Compound  Symmetry  Functional  Result
double perovskite Nd2MgIrO6  -  r2SCAN  root-mean-square displacement of Nd along one axis at 298 K 0.071 Å; root-mean-square displacement of Mg along one axis at 298 K 0.069 Å; root-mean-square displacement of Ir along one axis at 298 K 0.053 Å; root-mean-square displacement of O along one axis at 298 K 0.080 Å
HoMnO3  Pnma  r2SCAN+U  root-mean-square displacement of Ho along one axis at 298 K 0.066 Å; root-mean-square displacement of Mn along one axis at 298 K 0.062 Å; root-mean-square displacement of O along one axis at 298 K 0.075 Å